First-principles data

Crystal  Case  Method  Remark  log10 of the ratio of the uptake rate on W(110) to that on Si3N4 at 150 °C  log10 of the ratio of the uptake rate on W(110) to that on Si3N4 at 250 °C  log10 of the ratio of the uptake rate on W(110) to that on Si3N4 at 350 °C
bare W(110) versus amorphous Si3N4 with 4.3 NH2 and 4.3 NH per nm²  initial uptake of tetrakis(dimethylamido)hafnium with no inhibitor, precursor at 10 Pa  transition-state theory on rev-vdW-DF2//r2SCAN+rVV10 (no better than guessing on published processes)  this method missed its lab check on sticking probabilities; first steps on ideal surfaces, not a film's selectivity; one patch of a glass that a learned potential made; the slab has a lower form; this approach missed its lab check on selectivity; uptake on W(110) may be too high  3.5  4.9  5.8